## Cs2LiAlCl6 in Fm-3m, at 1.5 GPa
PBE0-1/3 results
theoretical band gap: 6.92 eV

## tetragonal BSi2As in I-42d, No. 122, +1% biaxial strain parallel to (100)
SOGGA results
theoretical band gap: 0.00 eV

## AlGaSe3 in Cc
PBEsol results
theoretical band gap: 1.89 eV

## trigonal ordered ZnS0.625Te0.375 in P3m1, No. 156
PBEsol results
theoretical band gap: 0.16 eV

## Ge5Si3 in Pm, +1.2% biaxial strain in the (001) plane
HSE06 results
theoretical band gap: 0.68 eV

## trigonal NaKCsSb in P-3m1, No. 164, uniaxially strained by -1.5% along [11-20]
PBEsol results
theoretical band gap: 0.50 eV

## hexagonal PdSrSb in P-6m2, No. 187, uniaxially strained by +2% along [1-100]
LDA results
theoretical band gap: 0.00 eV

## rhombohedral Ga2In5P5As2 in R3m, No. 160, +0.75% biaxial strain parallel to (0001)
RS-DDH results
theoretical band gap: 0.68 eV

## cubic AlZnMgCa in F-43m, No. 216, at 4.5 gigapascals
HSE06 results
theoretical band gap: 0.00 eV

## tetragonal ZnMoBa2N in P4/mmm, No. 123
PBEsol+SOC results
theoretical band gap: 0.00 eV

## orthorhombic MgCaO2 in Pmmn, No. 59, +0.8% biaxial strain parallel to (001)
HSE06 results
theoretical band gap: 5.84 eV

## tetragonal Cu2ScLa in P4/mmm, No. 123
r²SCAN results
theoretical band gap: 0.00 eV